Computed values

| formula | space group | system | experiment | method | remark | result |
|---|---|---|---|---|---|---|
| pyrochlore Lu2Ti2O7 | - | - | - | an optimally tuned hybrid with spin-orbit coupling | - | theoretical band gap 4.68 eV |
| Sr2DyRuO6 | C2/m | - | - | hybrid DFT (HSE06) | 4f levels left out | theoretical band gap 2.37 eV |
| Tm2TeS2 | Immm, orthorhombic | - | - | r²SCAN+rVV10 | - | bulk modulus 56 GPa |
| Bi2WO6 | C2/m, monoclinic | - | - | hybrid DFT (HSE06) | - | theoretical least direct gap 3.40 eV |
| tetragonal Nb3Si | - | - | - | DFT (r2SCAN) | - | net magnetic moment 0.00 μB/atom |
| Mg3CdS4 | P-43m, cubic | Au substituting for Mg | - | r²SCAN, against HSE06's band edges | - | defect's donor level, below the conduction-band bottom 2.98 eV; defect's acceptor level, above the valence-band top 1.77 eV; defect's deepest level, from the nearer band edge 1.77 eV; peak of the defect's emission 1.66 eV; defect's classical barrier to capture 1.98 eV |
| CaSi4O9 | P-6c2 | - | - | DFT (r2SCAN) | - | formation energy -3.03 eV/atom |
| Ti27BN27 | R3m, rhombohedral | no spin | - | DFT (r2SCAN) | - | volume 9.5 Å³/atom |
| gehlenite (Ca2Al2SiO7) | - | - | optical gap = 5.74 eV (tetragonal, powder, host absorption edge, undoped, diffuse reflectance) | hybrid DFT (HSE06) | - | theoretical band gap 6.09 eV |
| GdGa2 | P6/mmm, hexagonal | - | - | DFT (r2SCAN) | - | bulk modulus 80 GPa |
| ZrTaCo4 | F-43m, cubic | - | - | DFT (r2SCAN) | - | volume 13.4 Å³/atom |
| paraguanajuatite (Bi2Se3) | - | - | - | r²SCAN+rVV10 | - | theoretical band gap of a free layer 1.21 eV |